{"formula": "α-cristobalite SiO2(101) surface with 4.9 single silanol groups per nm²", "case": "band of the O-H stretch of hydrogen-bonded OH bonded to Si (the higher in wavenumber of 2 such; one mode per cell) at the reacting site before the step Sn-O-H* + HfCl4 → Sn-O-HfCl3* + HCl (earlier: SnCl4 binds at O-H and loses Cl as HCl, then H2O replaces the grafted group's Cl with OH, releasing HCl (three times)), 1.6 nm² per periodic cell", "xc": "r²SCAN+rVV10", "bond length averaged over the stretching bonds [angstrom]": 0.979, "longitudinal interatomic force constant (Cartesian IFC) of the bond [eV/Å²]": 41.1, "H···O hydrogen bond distance [angstrom]": 1.76}